DFT results

BaP3 (C2/m, No. 12), P-site As (As(P)) (3-fold site), 1 in every 24 substituted by HSE06 (remark: doubtful: it includes the strain energy of another functional's geometry) → substitution energy E_sub 0.3 eV
MgAl2TiO6 (R3), S substituting for O (site 1 of 2), 1 in 24 by MACE-MPA-0+D3(BJ) (machine-learned potential) → substitution energy E_sub 4.9 eV
W2SSe3 (P3m1, No. 156), W-site Sb (Sb(W)) (site 4 of 4), 1 in every 12 substituted by r2SCAN+rVV10 → substitution energy E_sub 4.8 eV
Co3Cu2 (Cm), Zn substituting for Cu (next to 10 Co and 2 Cu), 1 in 12 by HSE06 (remark: doubtful: it includes the strain energy of another functional's geometry) → substitution energy E_sub -0.4 eV
SnW2MoS8 (Pmm2, No. 25), W-site In (In(W)) (site 1 of 2), 1 in every 4 substituted by TM (remark: doubtful: it includes the strain energy of another functional's geometry) → substitution energy E_sub 3.8 eV
Ag4Zn (C2/m, No. 12), Ag-site Cu (Cu(Ag)) (next to 8 Ag and 4 Zn), 1 in every 28 substituted by HSE06 → substitution energy E_sub 0.2 eV
CsRbCd2Sb2 (P4mm, No. 99), Cd-site In (In(Cd)), 1 in every 8 substituted by vdW-DF2 (remark: doubtful: it includes the strain energy of another functional's geometry) → substitution energy E_sub 0.0 eV
AlB2-type zirconium diboride (P6/mmm, No. 191), Zr-site Nb (Nb(Zr)), 1 in every 8 substituted by TM (remark: doubtful: it includes the strain energy of another functional's geometry) → substitution energy E_sub 0.8 eV
Pb7S3Se3Te (P1, No. 1), Pb-site Bi (Bi(Pb)) (site 2 of 7), 1 in every 14 substituted by PBEsol → substitution energy E_sub 0.8 eV
Sc2Co3Al (R-3m), Si substituting for Al, 1 in 4 by PBEsol → substitution energy E_sub -1.3 eV
Sr2Au3AgGa4 (C222, No. 21), Au-site In (In(Au)) (5-fold site), 1 in every 9 substituted by PBEsol → substitution energy E_sub 0.8 eV
SnGe3Te4 (R3m), Hg substituting for Ge, 1 in 12 by r2SCAN → substitution energy E_sub -0.1 eV
PtAg3 (Pm-3m), Zn substituting for Pt, 1 in 8 by PET-OMat-S (machine-learned potential) → substitution energy E_sub -0.2 eV
Tl5Te3 (I4/mcm), Se substituting for Te (10-fold site), 1 in 12 by SevenNet-0 (machine-learned potential) (remark: doubtful: it relaxed to a cell whose proportions differ from the given one's by over 8%) → substitution energy E_sub 0.1 eV
MnRhAsO (P4/nmm), Cl substituting for O, 1 in 8 by PBEsol → substitution energy E_sub 2.6 eV
Y6Sb2As3Te (P-1, No. 2), Sb-site Mn (Mn(Sb)), 1 in every 6 substituted by PBEsol → substitution energy E_sub 4.8 eV